First-principles data

At the rev-vdW-DF2 level, the atomic O adsorbate on the Al-terminated Al<sub>3</sub>Ta (110) facet (most favorable site, 1.4 O atoms nm⁻²) shows a ν<sub>min</sub>(O) (lowest of 3 modes, fixed host) of 254 cm-1, an O local vibrational mode (LVM) frequency, middle of three, host frozen of 436 cm-1 and a highest of the three vibrational frequencies of O (host atoms fixed) of 599 cm-1.

According to hybrid DFT (HSE06), an interstitial tantalum atom (Ta<sub>i</sub>) in β-Si<sub>3</sub>N<sub>4</sub> (charge +1, spin 1, about S6 symmetry, nucleus: Si with 4 N at 1.72 to 1.76 Å, 3.48 Å from the atom with the most spin, mean of 6 alike) (remark: the isotropic part lacks core polarization) has a ²⁹Si HFC A<sub>xx</sub> (principal value of smallest magnitude) of -6.43 MHz, a ²⁹Si A-tensor principal component of second-largest magnitude of -6.57 MHz and a largest-magnitude principal value of the ²⁹Si hyperfine tensor of -7.75 MHz.

According to transition-state theory on r2SCAN+rVV10, the reaction Mo(NtBu)2(NMe2)2 → Mo(NtBu)2(NMe2)* + NMe2* (Mo(NtBu)2(NMe2)2 = bis(tert-butylimido)bis(dimethylamido)molybdenum) at a full inhibitor layer of bis(dimethylamino)dimethylsilane (bound by SiMe2(NMe2)2 → SiC4H12N* + C2H6N*; 1.1 per nm²), less one molecule per cell, on clean (100) surface of TiN (1.78 nm² supercell, gas pressure 10 Pa) (remark: not checked against measurements; an unconfirmed saddle; with estimated vibrations) has an Arrhenius activation energy of the surface reaction starting from the adsorbed state at 250 °C of 1.74 eV, a log10(A / s⁻¹) for the reaction from the adsorbed state at 250 °C of 13.1, a lg(k/s⁻¹) for the reaction starting from the adsorbed state, 250 °C of -3.7, a log10 of the backward rate constant (s⁻¹) at 250 °C of -3.5 and a log10 of the reaction probability per surface collision at 250 °C of 0.0.

At the optB88-vdW//rev-vdW-DF2 level, the reaction Ir(acac)(CO)2* → Ir(CH3C(O)CC(CH3)O)(CO)2* + H* on Ir(111) (acac: acetylacetonate) (remark: this method puts whole depositions too far uphill) shows a reaction energy for separately adsorbed reactants and products of -0.03 eV.

At the binary-encounter-Bethe (BEB) theory on Hartree-Fock orbitals with an ωB97M-V threshold level, gaseous HfCl2(NEtMe) (name: dichloro(ethylmethylamido)hafnium) (remark: not checked against measurements; Hartree-Fock's electronic state may differ from DFT's) shows a σ<sub>ion</sub> (total, electron impact, 50 eV) of 19.2 Å², a σ<sub>ion</sub> (total, electron impact, 70 eV) of 20.2 Å², a σ<sub>ion</sub> (total, electron impact, 100 eV) of 19.6 Å², a σ<sub>ion</sub> (total, electron impact, 200 eV) of 15.5 Å², a σ<sub>ion</sub> (total, electron impact, 500 eV) of 9.01 Å² and a σ<sub>ion</sub> (total, electron impact, 1000 eV) of 5.44 Å².

According to DFT-PBEsol, rutile TiO2 ((110) film at -0.5% biaxial strain, space group Imma, the ideal rutile cell's axes a ≤ b) (remark: the same calculation in r2SCAN+rVV10 missed its lab check; its symmetry isn't settled; r2SCAN+rVV10 missed a lab check of how strain shifts anatase's soft mode; undoped rutile TiO2 comes out much too soft) has a soft phonon frequency for polarization along a of 113 cm-1, a soft-mode frequency along the b axis of 113 cm-1, a soft-mode wavenumber along c of 79 cm-1, a soft-mode fraction of the ionic dielectric constant along a of 0.56, a proportion of the ionic dielectric response along b arising from the soft phonon of 0.56 and a proportion of the ionic dielectric response along c arising from the soft phonon of 0.39.

At the r2SCAN ΔSCF on r2SCAN+rVV10 geometries level, an O atom (in Cl4HMoO; bonded to H and Mo; donating an H bond to O) of the adsorbed product of the step O-H* + MoOCl4 → O-MoCl4(OH)* on α-cristobalite SiO2(101) with 4.9 single silanols per nm² (coverage 0.61 per nm²) (remark: not checked against measurements; the product may have lower forms) shows an O 1s binding energy shift relative to O bonded to Mo in gas-phase MoOCl<sub>4</sub> of -1.38 eV, an O 1s CLS in the initial-state approximation, relative to O bonded to Mo in isolated MoOCl<sub>4</sub> molecules of -0.81 eV and a screening contribution to the O 1s binding energy shift with respect to O bound to Mo in gaseous MoOCl<sub>4</sub> of -0.57 eV.

According to DFT (r2SCAN), antipolar orthorhombic ZrO<sub>2</sub> (space group Pbca) with substitutional molybdenum at 12.5% of cation sites and charge-compensating vacancies at 6.25% of cation sites (fully relaxed, single Zr<sub>26</sub>Mo<sub>4</sub>O<sub>64</sub> SQS) (remark: not checked against measurements) has a min(a<sub>pc</sub>, b<sub>pc</sub>, c<sub>pc</sub>) of 4.996 angstrom, an intermediate axis length of the pseudocubic unit cell of 5.089 angstrom and a longest pseudocubic lattice constant of 5.251 angstrom.